We ran DFT-HSE06 on cubic TeSe in Fm3̄m, no. 225 and found that its calculated band-gap energy is 0.0 eV. In the lab, Se0.5Te0.5 (alloy, P3121) shows an optical gap of 0.75 eV (approximate, nominal composition, optical absorption).
When Co5CuIn6 in Cmmm is calculated with DFT-r2SCAN, the calculated band-gap energy is 0.0 eV.
When monoclinic W₂Zr₂N₃ in C2/m, no. 12 (-0.8% uniaxial deformation along [100]) is calculated with DFT-HSE06, the calculated band-gap energy is 0.0 eV.
We ran DFT-HSE06 on cubic CoSrBa₂Se₆ in Fm3̄m, no. 225 and found that its calculated band-gap energy is 0.0 eV.